Calculated properties

Li3In [I4/mmm] was studied in rev-vdW-DF2, where its density of states N(E) averaged over approximately E_F ± 0.2 eV equals 0.403 states/eV per atom, its Fermi velocity averaged over the Fermi surface equals 8.445 10⁵ m/s, its G_Hill equals 15.23 GPa, its Hill-averaged Young's modulus equals 37.93 GPa, its Hill-averaged Poisson ratio equals 0.246 and its isotropic aggregate V_P equals 3.858 km/s.
Hf2VNi3 [R-3m] was studied in r²SCAN+rVV10, where its density of states N(E) averaged over approximately E_F ± 0.2 eV equals 1.063 states/eV per atom.
Within vdW-DF-cx, Ru4NiAl5 [C2/m] is found to have a density of states N(E) averaged over approximately E_F ± 0.2 eV of 0.506 states/eV per atom.
Within PBEsol, Fe4Pd3Ni [I4/mmm] is found to have a density of states N(E) averaged over approximately E_F ± 0.2 eV of 0.646 states/eV per atom, a spin polarisation of the electronic states near the Fermi level of -52.86 % and a largest local spin magnetic moment μ_spin of 2.817 Bohr magnetons.
Ta2Si [I4/mcm] (+1.6% [110] uniaxial strain) was studied in rev-vdW-DF2, where its density of states N(E) averaged over approximately E_F ± 0.2 eV equals 0.555 states/eV per atom.
Within AM05, TiNi4S4 [I-42m] is found to have a density of states N(E) averaged over approximately E_F ± 0.2 eV of 0.794 states/eV per atom.
W2Mo [Cmcm] ((001) biaxial strain, ε = +2.4%) was studied in TM, where its density of states N(E) averaged over approximately E_F ± 0.2 eV equals 0.481 states/eV per atom.
Within HSE06, EuNiGa6 [P4/mmm] is found to have a density of states N(E) averaged over approximately E_F ± 0.2 eV of 0.242 states/eV per atom, a G_Hill of 40.80 GPa, a Hill-averaged Young's modulus of 103.5 GPa, a stiffness matrix element C11 of 139.1 GPa, a stiffness matrix element C12 of 27.29 GPa and a stiffness matrix element C13 of 47.35 GPa.